Computed values

r²SCAN-D4//ωB97X-D3(BJ) run on gas-phase reaction (cod)Rh(acac) + SiHCl₃ → (cod)Rh(SiCl₃) + acacH, Hacac: acetylacetone (enol), acac: acetylacetonate, cod: 1,5-cyclooctadiene (remark: not checked against measurements; an atom bridges the metal and another atom in the product) finished: molar reaction enthalpy ΔrH at T = 298 K = 85.9 kJ/mol
LC-ωPBE-D3(BJ)/SMD//B3LYP-D4 run on Ti–N bond cleavage in Ti(OH)₃-NH₂ (a cluster model of an oxidized titanium nitride surface) by H₃PO₄ in aqueous solution, 3 further explicit waters, etchant at 1 mol/L, a path on which the metal first binds the new group (remark: this method missed its lab check; includes the metal's uptake of water; the metal may hold too few waters) finished: ΔG(separated reactants → reactant complex) at 25 °C = -33.1 kJ/mol, ΔG of the intermediate vs. separated reactants (bond intact, new ligand other than H2O on the metal, 25 °C) = -55.4 kJ/mol, G_rel of transition state 2 (H transfer and Ti–N bond rupture, 25 °C, zero at the isolated reactants) = -8.2 kJ/mol, product-complex free energy at 25 °C, referenced to the free reactants = -62.1 kJ/mol
r²SCAN+rVV10 on rev-vdW-DF2 geometries run on clean Nb(110), ordered monolayer of the carboxylic acid C5H10O2 (R-COOH → RCOO* + ½ H2, R = butyl), 3.72 molecules per nm², 2 per cell (remark: not checked against measurements; a carboxylate has bent over, and binds through its carbon too) finished: per-molecule reaction energy ΔEr (from the uncoated surface and gaseous reactant, ΔEr < 0 favorable) = -3.78 eV
ωB97X-D3(BJ) run on product-side complex in the gas-phase protolytic ligand exchange PtF₆ + CH₃SH → Pt(CH₃S)F₅ + HF, triplet finished: scissile Pt–F bond distance = 3.44 angstrom, Pt-F Mayer bond order (bond broken by the reaction) = 0.04, scissile H–S bond distance = 2.84 angstrom, H-S Mayer bond order (bond broken by the reaction) = 0.00, d(Pt–S) for the bond formed by the reaction = 2.31 angstrom, Mayer bond order of the Pt–S bond formed in the reaction = 0.76
HSE06 on r²SCAN geometries run on Ga-Zn-O in the amorphous phase (Ga:Zn at. ratio 1:1), Zn atom (bonded to 4 O and 1 H; to 5 O without the defect; 1.78 Å from the defect) at an O vacancy holding one H (charge +1; as H on metal; the missing O was bonded to 1 Ga and 3 Zn; nearest metals Zn at 1.7 Å, Zn at 2.0 Å, Ga at 2.1 Å, Zn at 2.9 Å and Ga at 3.4 Å) (remark: such values missed their lab check; a learned potential made the glass) finished: QCC C_Q for Zn-67 = -17.6 MHz
r²SCAN+rVV10//rev-vdW-DF2 run on surface reaction ScBr₃* + H* → ScBr₂* + HBr* on ScSi(010) (setting c < a < b) with a mixed Sc/Si surface termination (remark: this method puts whole depositions too far uphill) finished: reaction energy E_rxn, non-interacting separate adsorbates = 3.24 eV
HSE06 run on Ge₄Se₃S (P1̄, no. 2), substitutional Sn impurity at the S site, an ordered alloy finished: nearest-neighbour distance dNN of Sn (neighbour: Ge), charge +4 = 2.70 angstrom, off-centre displacement of the Sn atom at charge +4 = 1.79 angstrom, nearest-neighbour distance dNN of Sn (neighbour: Ge), charge +2 = 2.68 angstrom, off-centre displacement of the Sn atom at charge +2 = 0.65 angstrom, nearest-neighbour distance dNN of Sn (neighbour: Ge), charge 0 = 2.69 angstrom, off-centre displacement of the Sn atom at charge 0 = 0.12 angstrom
ωB97M-V/SMD//B3LYP-D4 run on HF-assisted hydrolysis of the Si–O bond in the SiO₂ cluster model SiF₃-OSi(OH)₃ in aqueous solution, 3 further explicit waters, etchant at 1 mol/L, associative path (remark: this method missed its lab check; the change with temperature is unreliable; another of the molecules may react from a side branch more easily) finished: free energy of activation ΔG_act (80 °C, max. rise from reactants or any prior minimum) = 49.2 kJ/mol, per-bond log10 TST rate (rate in s⁻¹) for 1 M etchant at T = 80 °C = 5.6
DD-PBE0 on HSE06 geometries run on beta-Si₃N₄ (P6₃/m, no. 176), complex formed by a Si-on-N antisite defect and a substitutional Mg impurity at the Si site, charge -2, spin 1/2, on the N site with 3 Si at a mean 1.74 Å, about Cs symmetry, nucleus: Mg with 4 N at 1.89 to 2.29 Å and 1 Si at 2.46 Å, part of the defect, 2.46 Å from the atom with the most spin finished: ²⁵Mg nuclear quadrupole coupling constant = 21.3 MHz, net spin within the atom's Voronoi cell = 0.108 electrons
r2SCAN run on amorphous InGaZnO₄, O atom (neighbours Ga at 1.84 Å (which has 4 O), Zn at 1.93 Å (4 O), Zn at 2.04 Å (4 O); 2.97 Å from the defect) at an O vacancy holding one H (charge -1; as H on metal; the missing O was bonded to 1 Ga and 3 Zn; nearest metals Zn at 1.6 Å, Zn at 1.8 Å, Ga at 1.9 Å, Zn at 2.0 Å and In at 3.4 Å) (remark: such values missed their lab check; a learned potential made the glass; metals trap two of the electrons, and in HSE06 such forms are almost never as stable as charge +1; the sign means little, as η is near 1) finished: ¹⁷O NMR quadrupolar coupling parameter C_Q = -3.73 MHz, EFG asymmetry parameter η = 0.94
r²SCAN with HSE06 band edges run on wurtzite BeO (P6₃mc, no. 186), Ar at an interstitial site (remark: the carriers may be the host's own; a lower state may be missing; an unsure finite-size correction; the host's gap may be too narrow; the carriers probably lie mostly on the host's atoms; the guest may have taken a host atom's site) finished: (2+/0) CTL above the VBM = 3.34 eV, (2+/0) CTL below the CBM = 6.23 eV
RPBE//rev-vdW-DF2 run on ZrI₄ adsorbed on Al-terminated D023-ZrAl₃(110) (remark: the same calculation in rev-vdW-DF2 missed its lab check) finished: adsorption energy, with more negative values meaning stronger binding = -1.27 eV, formation energy relative to Zr(s), HI(g) and H₂(g) = -6.34 eV
RPBE//r²SCAN+rVV10 run on H-terminated InN(0001), reaction NH3(g) + H* → NH2* + H2(g) (exchange with a surface group; the molecule's H atom bonds to the surface group's H atom, and the rest of the molecule stays on the surface) at a surface In atom, H on three top atoms in four, 1.30 nm² cell (remark: not checked against measurements; a higher saddle may lie on the way; the barrier may be largely the molecule's release from another site; the saddle covers only a later part of the step; the saddle covers only part of the step; the saddle may be that of another motion) finished: ΔE‡_rev (adsorbed products) = 0.33 eV
DD-RSH-CAM run on 2H-MoSe₂, substitutional Ba impurity at the Mo site (remark: a charge may not be stable; a further charge may be stable) finished: most positive stable charge = 1 e, lower end of the stable charge-state range = -2 e
r²SCAN+rVV10//rev-vdW-DF2 run on Ru(CH₂CHCHCH₂)(CO)₃(a) → Ru(CH₂CHCHCH)(CO)₃(a) + H(a) on the Ru(0001) facet (remark: the same calculation in rev-vdW-DF2 missed its lab check; a ligand is bound by another atom than usual) finished: reaction barrier measured from the adsorbed reactant = 0.30 eV
r²SCAN+rVV10 run on amorphous GeS2, reaction Ge-S + HCl → Ge-Cl + H-S of one molecule with one Ge-S bond, at one 2.22 Å bond picked as typical, with the attacked Ge bonded to 4 S, and the leaving S to 2 Ge at an angle of 106° to the bond, in the product (remark: a learned potential made the glass) finished: Ge–S distance (attacked atom to leaving atom) = 3.43 angstrom, distance of the molecule's chlorine atom from the attacked germanium atom = 2.15 angstrom, separation between the incoming molecule's Cl and the transferred H = 2.74 angstrom, distance between the leaving S and the transferred H = 1.35 angstrom
PBEsol on HSE06 geometries run on hexagonal La₂O₃, complex formed by an O-site vacancy and a substitutional Hf impurity at the La site, charge -2, spin 3/2, on the O site with 4 La at a mean 2.39 Å, about C3v symmetry, nucleus: La with 6 O at 2.39 to 2.97 Å, with the most spin, mean of 3 alike (remark: the ground state is unsure) finished: net spin within the atom's Voronoi cell = 0.424 electrons
optB88-vdW//rev-vdW-DF2 run on Al-terminated Ni₂Al₃(101̄1) with an adlayer of Ni atoms, 1.21 nm² cell (remark: not checked against measurements) finished: average formation energy per adsorbate at a coverage of 20.7 nm⁻², relative to bulk Ni = -0.04 eV
HSE06 on r²SCAN geometries run on ZnTe (F-43m) with Br on 6.25% of the Te sites (1.1×10²¹ cm⁻³), periodic array of neutral dopants, at the undoped r2SCAN+rVV10 lattice, no spin-orbit coupling (remark: this method missed its lab check) finished: calculated energy gap change due to doping, between the band edges of host character = -0.202 eV
HSE06 run on an O vacancy with added F near the interface of orthorhombic Hf0.5Zr0.5O2(100) on amorphous SiO2, 5.9 Å into the orthorhombic Hf0.5Zr0.5O2 from interface 1 (remark: one site in one model; not checked against measurements) finished: binding energy with respect to atomic F (positive = exothermic binding), q = +1 → +1 = 6.91 eV, binding energy with respect to atomic F (positive = exothermic binding), q = 0 → 0 = 5.83 eV, binding energy (positive if bound) relative to a free F atom (Fermi level at the VBM of orthorhombic Hf0.5Zr0.5O2) = 3.27 eV, binding energy (positive if bound) relative to a free F atom (Fermi level at mid-gap of orthorhombic Hf0.5Zr0.5O2) = 6.06 eV, binding energy (positive if bound) relative to a free F atom (Fermi level at the CBM of orthorhombic Hf0.5Zr0.5O2) = 4.89 eV
PBEsol on HSE06 geometries run on interface model of monoclinic HfO₂(001) on a-SiO₂, O vacancy (charge +2; 0.8 Å into the monoclinic HfO2 from the interface; nearest its centre are Hf at 2.1 Å, O at 2.3 Å and Hf at 2.4 Å) in a stack (remark: atoms' shifts narrowly missed their lab check; one small model of the interface) finished: defect-induced ΔEB(O 1s) (initial state, one atom 3.6 Å from the defect center, lower of 2 distinct values there) = 0.45 eV, initial-state contribution to the defect-induced O 1s binding-energy shift ΔEB of an individual atom 3.6 Å from the defect center (algebraically higher of 2 distinct shifts at that distance) = 0.59 eV, defect-induced ΔEB(Si 2p) (initial state, one atom 3.7 Å from the defect center, lower of 2 distinct values there) = 0.66 eV, initial-state contribution to the defect-induced Si 2p binding-energy shift ΔEB of an individual atom 3.7 Å from the defect center (algebraically higher of 2 distinct shifts at that distance) = 0.72 eV, initial-state Hf 4f XPS shift produced by the defect at a single atomic site 3.8 Å from its center = 0.57 eV
r2SCAN run on SiC (P6₃mc, no. 186), interstitial O at the Si core of the basal 90° Shockley partial, 4H polytype, Burgers vector 1/3⟨1-100⟩, line along ⟨11-20⟩, glide plane (0001), core structure: glide set, with the single-period reconstruction, one defect per 12.3 Å of line finished: nearest-neighbor distance of O in bulk, q = 0 = 1.41 angstrom, Löwdin charge of O in the bulk, charge state 0 = -0.57 e, defect-induced volume change upon relaxation in the bulk, charge 0 = 10.0 Å3
HSE06 run on α-Sb₂Te₃, substitutional Nb impurity at the Sb site (remark: a charge may not be stable; this method missed its lab check) finished: most positive stable charge = 2 e
r²SCAN on HSE06 geometries run on C (Fd3̄m, no. 227), complex formed by a substitutional Si dopant and a substitutional B dopant, charge 0, spin 1/2, about C3v symmetry, nucleus: C with 3 C at 1.52 to 1.53 Å and 1 Si at 1.73 Å, 2.9 Å from the atom with the most spin, mean of 3 alike finished: net spin within the atom's Voronoi cell = 0.022 electrons
r²SCAN on r²SCAN+rVV10 geometries run on Cl/Ge(100)-(2×1) (1 ML, one Cl per dimer atom), C atom (in C8H24HfN4; bonded to 3 H and N; C-N 1.48 Å; one of 2 alike) of reacted Hf(NMe2)4 (turned into C8H24ClHfN4 (with Cl from the slab, on Ge)), coverage 0.78 per nm² (remark: other products may be lower) finished: net Bader charge of the carbon atom in the ground state = 0.26 e, C Bader charge (core-hole state, incl. hole charge) = -0.82 e, number of electrons gained by the adsorbate on core-hole formation from Bader analysis, which overestimates the charge transfer = 0.20, peak-to-peak variation of the initial-state carbon 1s shift among like atoms = 0.18 eV
HSE06 on r²SCAN geometries run on amorphous InGaZnO_x (In/Ga/Zn molar ratio 1/1/2), O atom (bonded to 2 In and 2 Zn; 3.03 Å from the defect) at an O vacancy (charge 0; the missing O was bonded to 2 In and 2 Zn; nearest metals Zn at 1.6 Å, In at 1.9 Å, In at 2.4 Å, Zn at 2.6 Å and Ga at 3.3 Å) (remark: such values missed their lab check; a learned potential made the glass) finished: ¹⁷O NMR quadrupolar coupling parameter C_Q = 2.98 MHz
HSE06 on r²SCAN+rVV10 geometries run on wurtzite-type AlN containing Zr at 6.25% of cation sites and charge-balancing cation vacancies at 2.08% of cation sites, (0001) film at +2% biaxial strain, one quasi-random Al44Zr3N48 cell, lowest unconstrained path found for polarization reversal in 48 formula units finished: calculated bandgap (at the transition state) = 3.61 eV
PBE0-D3(BJ)//ωB97X-D3(BJ) run on the gas-phase ligand exchange WOF4 + Al(C2H5)3 → WO(C2H5)F3 + Al(C2H5)2F (remark: not checked against measurements) finished: singlet TS enthalpy at 298 K with respect to the isolated reactants (step 2 of 2) = -56.3 kJ/mol
r²SCAN+rVV10 run on O at an interstitial site near the interface between the WSe₂ monolayer and its amorphous HfO₂ overlayer, 0.1 Å into the monolayer WSe2 from interface 1, bonded to 1 Hf + 1 Se at charge 0, bonded to 3 Hf at charge -2 (remark: one site in one model; includes a wider rearrangement of the stack; the defect moves or rebonds away from this site; not converged with the cell's size; its depth differs with its charge; the same calculation in HSE06 missed its lab check) finished: effective U for charge state -1 = -2.10 eV
rev-vdW-DF2 run on Si(001)-2×1 with all other surface sites capped by H, band of the rock of GeH3 bonded to Ge (2 modes per cell) at the reacting site after the step Ge2H6(g) → Ge2H5* + H* (at the two atoms of one dimer (bare Si and bare Ge)), 2.4 nm² cell (remark: the product may have lower forms) finished: intensity-weighted band centre (harmonic) = 440 cm^-1
LC-ωPBE-D3(BJ)/SMD//B3LYP-D4 run on cleavage of the Si–Si bond in the Si cluster model Si(SiH₃)F₂-SiH₃ by aqueous OH⁻, no further explicit waters, etchant at 1 mol/L, associative path (remark: this method missed its lab check; with so few waters the barrier may be far off) finished: free energy of activation ΔG_act (25 °C, max. rise from reactants or any prior minimum) = 50.6 kJ/mol, per-bond log10 TST rate (rate in s⁻¹) for 1 M etchant at T = 25 °C = 3.9
RPBE ΔSCF on r²SCAN+rVV10 geometries run on clean Cu(111), C atom (bonded to H, 2 C and Ir; one of 5 alike) of intact adsorbed (1,3-cyclohexadiene)(methylcyclopentadienyl)iridium, coverage 0.67 per nm² (remark: its lab check passed, but had no case like this; partly dissociated, with a bond stretched by over 18%) finished: C 1s BE (vs. EF, one-point calibration to experiment) = 284.16 eV